First-principles data

## Mg6SeSTe4 (C2/m), neutral Te vacancy (site 2 of 2), 36-atom cell, from the pure elements
r²SCAN results
remark: doubtful: it includes the strain energy of another functional's geometry
formation energy: 3.21 eV

## Ta₄N₅ (I4/m, #87)
GGA-PBE results
density of states within about 0.2 eV of the Fermi level: 0.165 states/eV per atom